Calculated properties

Task: estimate the HSE06 on r2SCAN geometries result for B-site-doped BAs (F-43m) with 5.7×10²⁰ C atoms per cm³ (1.56% of that sublattice) (regularly spaced neutral dopants, constrained to the pristine r2SCAN cell, no SO coupling) (remark: this method missed its lab check).
Answer: rigid-band conductivity effective mass of the pure host at the same free-electron density 0.325 m₀ and unscreened plasma energy of the undoped host in the rigid-band approximation at the same electron concentration 1.56 eV

Task: estimate the HSE06 result for a pair made of strontium incorporated on the hafnium sublattice and the copper interstitial in monoclinic HfO2 (P2_1/c) (charge +2, spin 1/2, about C1 symmetry, nucleus: O with 1 O at 2.09 Å and 4 Hf at 2.15 to 2.45 Å, 2.09 Å from the atom with the most spin).
Answer: ¹⁷O hyperfine coupling (Axx + Ayy + Azz)/3 -75.3 MHz, ¹⁷O dipolar hyperfine coupling T (A∥ = a_iso + 2T) -65.8 MHz, electric quadrupole interaction constant eQV_zz/h of O-17 -5.90 MHz, quadrupolar asymmetry parameter ηQ 0.04, net spin within the atom's Voronoi cell 0.396 electrons and site-projected net spin of s character (PAW sphere) 0.012 electrons

Q: What does HSE06 give for Pd adatom on freestanding monolayer 1T-PtS2 (remark: a hybrid suits the metal reservoir poorly; not checked against measurements)?
A: The E_f(q = 0), μ_Pd = μ(fcc Pd) is 1.25 eV.

Task: estimate the B3LYP-D4/C-PCM result for HCl-assisted aqueous H2O2 oxidation of Si-H in the Si(SiH3)2F-H model cluster of silicon (3 extra explicit H2O, preassociated etchant at 1 mol/L, multistep oxidation) (remark: this method missed its lab check).
Answer: free energy rise between the two structures that determine the ωB97M-V barrier (25 °C) 98.2 kJ/mol

Q: What does DD-PBE0 on HSE06 geometries give for a pair made of sulfur incorporated on the nitrogen sublattice and scandium incorporated on the aluminum sublattice in AlN (charge 0, spin 1/2, about Cs symmetry, nucleus: Sc with 4 N at 2.05 to 2.46 Å and 1 S at 2.39 Å, part of the defect and with the most spin) (remark: transition-metal guests' couplings missed their lab check; the orbital term is left out, and may be large)?
A: The Fermi contact hyperfine coupling of ⁴⁵Sc is -66.9 MHz and the anisotropic hyperfine constant b of ⁴⁵Sc (A∥ = a + 2b) is -24.5 MHz.

Task: estimate the HSE06 result for Hf on Al's site next to N on O's site in α-Al2O3 (R-3c) (charge +1, spin 1/2, about C1 symmetry, nucleus: Al with 5 O at 1.81 to 2.04 Å and 1 N at 1.93 Å, 1.93 Å from the atom with the most spin) (remark: the isotropic part lacks core polarization).
Answer: ²⁷Al isotropic hyperfine coupling constant -22.8 MHz and ²⁷Al anisotropic hyperfine constant b (A∥ = a + 2b) 1.33 MHz

Task: estimate the HSE06 ΔSCF on r2SCAN geometries result for a Zn atom (with a share of the trapped electrons; neighbours O at 1.95, 2.02 and 2.12 Å; nearest metal Zn at 2.48 Å; 1.62 Å from the defect) at an O vacancy (charge 0; the missing O was bonded to 4 Zn; nearest metals Zn at 1.6 Å, Zn at 1.8 Å, Zn at 1.9 Å, Zn at 2.1 Å and Zn at 3.5 Å) in amorphous oxide of In and Zn in the atomic ratio 1:3 (remark: not checked against measurements; a learned potential made the glass).
Answer: Zn 2p XPS binding energy shift vs. the mean over Zn atoms in the defect-free film 0.15 eV

Task: estimate the DD-RSH-CAM result for vanadium incorporated on the titanium sublattice in ordered PbZr0.5Ti0.5O3 (R3m) (remark: this method missed its lab check on levels).
Answer: zero-phonon transition energy for electron capture by the q = 0 defect 2.45 eV, relaxation energy E_rel (electron capture, initial charge 0) 1.51 eV, mean energy of the phonons coupled to electron capture by a center of charge 0 85 meV, classical barrier for nonradiative electron capture in the 0 charge state 0.15 eV, vertical emission energy for radiative electron capture by the 0 state 0.94 eV and emission linewidth at 300 K for electron capture by the 0 charge state 0.88 eV

Q: What does LAK on r2SCAN geometries give for an O atom (bonded to 3 In and 1 Ga at 1.92 to 2.31 Å) in amorphous In-Ga-Zn oxide (In:Ga:Zn = 2:1:3) (defect-free, quenched sample 7) (remark: such values missed their lab check; a learned potential made the glass)?
A: The ¹⁷O NMR quadrupolar coupling parameter C_Q is 2.29 MHz.

Task: estimate the PBEsol result for the band of the antisymmetric Hf-Cl stretch of Cl bonded to Hf (one mode per cell) at the reacting site after the step HfCl4 → HfCl3* + Cl* on bare InAs(110) (1.6 nm² cell) (remark: the product may have lower forms).
Answer: harmonic wavenumber 358 1/cm

Q: What does HSE06 on r2SCAN geometries give for an O atom (bonded to 3 In; 2.94 Å from the defect) at an O vacancy holding one H (charge +1; as H on metal; the missing O was bonded to 3 In and 1 Ga; nearest metals Ga at 1.7 Å, In at 2.4 Å, In at 2.4 Å, In at 2.8 Å and Zn at 3.5 Å) in amorphous oxide with a metal composition of In:Ga:Zn = 5:1:6 (remark: such values missed their lab check; a learned potential made the glass)?
A: The ¹⁷O NMR quadrupolar coupling parameter C_Q is 6.16 MHz.

Task: estimate the rev-vdW-DF2//r2SCAN+rVV10 result for Mo(CO)6 on a Si0.5Ge0.5(100) slab with Si-bound OH and Ge-bound H on each dimer, on alternating sides of the row (molecular adsorption, coverage 0.82 nm⁻²) (remark: not checked against measurements; one random arrangement of the alloy).
Answer: adsorption energy (negative if bound) -0.50 eV

Task: estimate the LAK on r2SCAN geometries result for an O atom (bonded to 1 In and 2 Ga at 1.84 to 2.16 Å) in amorphous InGaZnO4 (cooled at 3 K/ps) (defect-free, quenched sample 6) (remark: such values missed their lab check; a learned potential made the glass).
Answer: ¹⁷O NMR quadrupolar coupling parameter C_Q 5.56 MHz

Q: What does B3LYP-D4/C-PCM give for the fourth transition state in the aqueous cleavage of the Ge-N bond of GeF3-NHGe(OH)3 (a cluster model of the oxidised surface of a nitride of Ge) by OH⁻ (3 further explicit waters, etchant at 1 mol/L, associative path; at this point: 2 H transfers)?
A: The Ge–N_LG distance (LG: leaving group) is 1.983 Å and the abs(ν_imag) is 1094 1/cm.

Q: What does G0W0@ωB97X-D3(BJ)//ωB97X-D3(BJ) give for gaseous HOCH2CH2OH (name: ethylene glycol)?
A: The vertical ionization energy from occupied level 7 (counted from the HOMO, degenerate levels as one) is 16.4 eV, the vertical ionization energy from occupied level 8 (counted from the HOMO, degenerate levels as one) is 17.2 eV and the vertical ionization energy from occupied level 9 (counted from the HOMO, degenerate levels as one) is 18.4 eV.

Q: What does HSE06 + transition-state theory with r2SCAN prefactors give for an O vacancy in amorphous In2O3 (mean over samples) (remark: a learned potential made the glass; not checked against measurements; some of HISS's saddles weren't converged)?
A: The common logarithm of the defect's effective diffusion coefficient in cm² s⁻¹, 100 °C, EF = EC, trapping at charge 0 included is -17.4 and the common logarithm of the defect's effective diffusion coefficient in cm² s⁻¹, 200 °C, EF = EC, trapping at charge 0 included is -13.9.

Q: What does PBEsol give for an ordered alloy with silicon at a site fraction x = 1/8 on the phosphorus sublattice of InP (F-43m) (F-43m In8P7Si simulation cell, zero net charge)?
A: The average lattice constant a (per host unit cell) is 5.896 Å.

Task: estimate the PBE0-D3(BJ)/SMD//B3LYP-D4 result for the oxidation of SiH-H at its Si-H bond, on an edge of an H-capped ten-atom cage cluster of silicon mimicking the (100) face, by H2O2 with HF in aqueous solution (3 additional explicit water molecules, 1 M preassociated etchant, single-step oxidation) (remark: this method missed its lab check).
Answer: ΔGRC relative to isolated reactants (T = 25 °C) 27.6 kJ/mol, Gibbs free energy of activation relative to the separated reactants at 25 °C (Si–O and H–O forming, Si–H and O–O breaking, 4 H transferred) 122.6 kJ/mol and relative free energy of the product complex (PC) at 25 °C, with the sum of the isolated reactants set to zero -393.8 kJ/mol

Task: estimate the LAK on r2SCAN geometries result for an O atom (bonded to 2 Ga and 1 Zn; 2.53 Å from the defect) at an O vacancy holding two H (charge +2; as one H on metal and a hydroxyl; the missing O was bonded to 2 Ga and 1 Zn; nearest metals Ga at 1.8 Å, Ga at 1.9 Å, Zn at 2.6 Å, Ga at 2.9 Å and Ga at 3.7 Å) in amorphous In-Ga-Zn oxide (In:Ga:Zn = 1:4:1) (remark: such values missed their lab check; a learned potential made the glass).
Answer: ¹⁷O NMR quadrupolar coupling parameter C_Q 4.98 MHz

Task: estimate the RPBE//rev-vdW-DF2 result for the reaction N2H4* → NH2NH* + H* on Ru(0001) precovered with 2.0 CH2CHCHCH2 per nm² (1.02 nm² cell) (remark: not checked against measurements).
Answer: reaction energy at infinite separation of the adsorbed species -0.61 eV

Task: estimate the r2SCAN result for CaO (Fm-3m) (under uniaxial tension along [111], all other stress components relaxed).
Answer: ε_trans (⊥ load, ⊥ [1-10]) at ε_axial = +1% -0.2 %, ε_trans (⊥ load, ⊥ [1-10]) at ε_axial = +2.5% -0.5 %, ε_trans (⊥ load, ⊥ [1-10]) at ε_axial = +5% -0.9 %, ε_trans (⊥ load, ⊥ [1-10]) at ε_axial = +7.5% -1.3 %, ε_trans (⊥ load, ⊥ [1-10]) at ε_axial = +10% -1.5 % and ε_trans (⊥ load, ⊥ [1-10]) at ε_axial = +12.5% -1.7 %

Q: What does HSE06 give for interstitial Cl in Al4Sb3As (P-43m) (an ordered alloy) (remark: a lower state may be missing; this method missed its lab check)?
A: The maximum stable charge state is 1 e and the minimum stable charge state is -1 e.

Task: estimate the HSE06 result for interstitial H near the SiO2/Si0.75Ge0.25(110) interface, with the Si0.75Ge0.25 strained to Si (1.3 Å into the amorphous SiO2 from interface 1, bonded to 1 O at charge +1, bonded to 1 Si at charge -1, Fermi level at the VBM of Si0.75Ge0.25, against H2 molecules) (remark: one site in one model; its rebonding leaves an atom further out short of a bond; not checked against measurements).
Answer: E_form(q = 0) 1.31 eV and E_form(q = -1) 1.57 eV

Q: What does rev-vdW-DF2 on r2SCAN+rVV10 geometries give for single Mn atom on suspended pristine single-layer 1H-WSe2, 6% biaxial tension applied (remark: not checked against measurements; a trap on the path costs more to leave; assumes that the spin changes freely)?
A: The trans-sheet penetration energy barrier measured from the as-landed position is 0.14 eV.